Ag2Al2Te3S (C2)
functional: the study of doping limits (r2SCAN+rVV10, against HSE06's band edges)
n-type doping limit below the conduction band minimum: 1.02 eV
p-type doping limit relative to the valence band maximum: -0.03 eV

ordered Mg<sub>0.5</sub>Cd<sub>0.5</sub>Se (P-4m2)
functional: the study of doping limits (r2SCAN, against HSE06's band edges)
n-type doping limit below the conduction band minimum: -0.57 eV
p-type doping limit relative to the valence band maximum: 0.15 eV